According to optB88-vdW//rev-vdW-DF2, the reaction Ru(CH3C(CH2)CH3)Cl(CO)3* → RuCl(CO)3* + CH3C(CH2)CH3* on Al/Ru-terminated RuAl(110) (remark: this method puts whole depositions too far uphill; a ligand is bound by another atom than usual) has a reaction energy for separately adsorbed reactants and products of -0.12 eV.
At the rev-vdW-DF2//r2SCAN+rVV10 level, the reaction Sb(CH3)3(g) → Sb(CH3)2* + CH3* (dissociative adsorption) at the two atoms of one dimer (bare As and bare As) on clean GaAs(001)-c(4×4)β (the dimer is the middle one of its block, 1.28 nm² cell) (remark: not checked against measurements; one fragment hasn't reached its own site; other bonds change too) shows an energy change on going from the separated reactants to the product of 0.48 eV.
At the rev-vdW-DF2 level, the reaction N2O* → NO* + N* on Ru(0001) precovered with 1.3 COD per nm² (1.59 nm² cell, cod: 1,5-cyclooctadiene) (remark: not checked against measurements) shows a reaction energy for separately adsorbed reactants and products of -2.13 eV.
At the RPBE//r2SCAN+rVV10 level, the ligand transfer F* + TiCl4 → Cl* + TiFCl3, which hands Cl to a top Ga atom (originally bonded to 3 F and 2 O; already with 2 Cl in place of as many F) on fluorine-passivated β-Ga2O3(010) with 11.6 fluorine atoms per nm² (A = 1.37 nm² per surface cell) (remark: not checked against measurements; the ligand ends on another atom; the surface is metastable, as it has a lower form) shows a ΔE (separated reactants → separated products) of -0.45 eV.
According to optB88-vdW//rev-vdW-DF2, Al(dmap)(CH3)2(ads) → Al(CH3)2(ads) + dmap(ads) on Al-terminated Ni2Al3(10-11) (dmap: 1-dimethylamino-2-propoxide) (remark: this method puts whole depositions too far uphill) has a reaction energy for separately adsorbed reactants and products of -0.24 eV.
According to RPBE//rev-vdW-DF2, the reaction Sc(CH3C(O)CHC(CH2)O)(acac)* → Sc(acac)* + CH3C(O)CHC(CH2)O* on Sc/Si-terminated ScSi(010) (axes c < a < b) (acac: acetylacetonate) (remark: this method puts whole depositions too far uphill) has a reaction energy for separately adsorbed reactants and products of 1.51 eV.
According to optB88-vdW//rev-vdW-DF2, formation of adsorbed HCl from TiCl* and H*, leaving Ti*, on Si/Ti-terminated Ti5Si3(0001) (remark: this method puts whole depositions too far uphill; the program warned about an electronic state) has a reaction energy for separately adsorbed reactants and products of 3.32 eV.
At the rev-vdW-DF2 level, SiHBr3* → SiHBr2* + Br* on the Si/Ti-terminated C54-TiSi2(131) surface (lattice parameters a < b < c) (remark: not checked against measurements) shows a reaction energy for separately adsorbed reactants and products of -2.34 eV.